hexagonal YHf₂Zr (P-6m2) / PBEsol / formation energy: 0.08 eV/atom